monoclinic Na3YbTa4O12 in Pm / r2SCAN / closest Ta–O contact distance 1.97 Å / closest Na–O contact distance 2.38 Å / closest Yb–O contact distance 2.38 Å
monoclinic YIrO4 in P21/c / r2SCAN / main component Vzz of the EFG tensor at Y 8.01 ×10²¹ V/m² / η of the EFG at Y 0.82
orthorhombic NaSi2N3 in Cmc21 / r2SCAN / electron effective mass along c 0.39 mₑ / me*[010] 0.41 mₑ / conduction-band effective mass along a 0.44 mₑ
hexagonal Sc3CoAl3Sn2 in P-62m / r2SCAN / ΔHf -0.59 eV atom⁻¹